First-principles data

According to LAK, cadmium(II) telluride (CdTe) has a ΔEf of -0.6 eV per atom. Experiment gives CdTe (F-43m) a formation enthalpy of -0.518 eV/atom (zincblende).

At the DFT (LDA) level, orthorhombic EuZnGeS4 (Fddd) shows a ΔEf of -1.0 eV per atom.